Computed values

r2SCAN+rVV10 run on TiCu3P2 (space group Pmn21) finished: magnetization M = 0.00 μ_B/atom
r2SCAN run on Ti3V2MoB12 (space group P6/mmm) finished: magnetization M = 0.00 μ_B/atom